Computed values

Formula, Symmetry, System, Functional, Remark, Cell volume per atom [Å^3/atom]
MnGeSeTe, "R3m, #160", -, PBEsol, not the ground state, 22
ordered W0.5Mo0.5SeTe, "P-6m2, #187", ε_biax = -0.5% in the (0001) plane, r²SCAN+D3(BJ), -, 23
NbTaRuCo5, "Pmm2, #25", 2.5 GPa, PET-MAD-S 1.6 (machine-learned potential), -, 12
GaAl2BN4, Ama2, -, PBE, -, 10